First-principles data

Ta (space group Im$\bar{3}$m), substitutional Au on the Ta site at the 1/2⟨111⟩ screw dislocation, dislocation with b = 1/2⟨111⟩ lying along ⟨111⟩, defect–image distance 8.5 Å along the line | DFT-PBEsol | d$_{NN}$(Au) at the dislocation core: 2.76 Å | Loewdin partial charge of the gold atom at the dislocation core: 0.70 e | separation between the most favourable binding site and the centre of the dislocation core: 3.0 Å | excess Voronoi volume of the lowest-energy site, evaluated in the undecorated dislocation core: 0.6 %